Cs3CeNd2S6 (C2/m) | r²SCAN+rVV10 | magnetic moment at the cerium sites with the 4f moments of neodymium omitted: 0.99 μB
Li2NdGdF8 (I-4) | r²SCAN | magnetic moment at the gadolinium sites with the 4f moments of neodymium omitted: 6.87 μB